RPBE + harmonic transition-state theory on rescaled r2SCAN geometries and vibrations gives oxygen interstitial migration in Ti₂AlC [No. 194] (in the slowest direction, along [001]) (remark: not checked against measurements; one saddle of the network is mostly a move of host atoms, with an assumed prefactor; reaching this path from the most stable site may cost more) a log10 of the diffusion coefficient in m²/s at 100 °C of -61.3, a log10 of the diffusion coefficient in m²/s at 400 °C of -36.5, a log10 of the diffusion coefficient in m²/s at 800 °C of -25.1, an Arrhenius activation energy Ea of diffusion at 400 °C of 4.12 eV and a log₁₀[D₀/(m² s⁻¹)] at 400 °C of -5.7. r2SCAN + harmonic transition-state theory gives hydrogen interstitial migration in Ni₃Al (trinickel aluminide) [No. 221] (no tunneling) (remark: not checked against measurements; run without spin, though r2SCAN would give the crystal moments) a log10 of the diffusion coefficient in m²/s at 100 °C of -21.6, a log10 of the diffusion coefficient in m²/s at 400 °C of -14.3, a log10 of the diffusion coefficient in m²/s at 800 °C of -10.9, an Arrhenius activation energy Ea of diffusion at 400 °C of 1.21 eV and a log₁₀[D₀/(m² s⁻¹)] at 400 °C of -5.2. r2SCAN + harmonic transition-state theory predicts that O migration by the interstitial mechanism in Pd [Fm-3m] (remark: this method missed its lab check on diffusivities; run without spin, though r2SCAN would give the crystal moments) has a log10 of the diffusion coefficient in m²/s at 100 °C of -16.7, a log10 of the diffusion coefficient in m²/s at 400 °C of -12.1, a log10 of the diffusion coefficient in m²/s at 800 °C of -9.9, an Arrhenius activation energy Ea of diffusion at 400 °C of 0.77 eV and a log₁₀[D₀/(m² s⁻¹)] at 400 °C of -6.3. r2SCAN + harmonic transition-state theory predicts that an extra Cl atom in amorphous Ru50Ta50 (mean over cells, no tunneling) (remark: not checked against measurements; a site's energy may be too low, if the glass itself settled; an unconverged hop may be higher; for H in metallic glasses such barriers are mostly above the measured ones; a learned potential made the glass; may be off by several orders of magnitude) has a log10 of the diffusion coefficient in m²/s at 25 °C of -44.2, a log10 of the diffusion coefficient in m²/s at 100 °C of -36.7 and a log10 of the diffusion coefficient in m²/s at 400 °C of -23.4.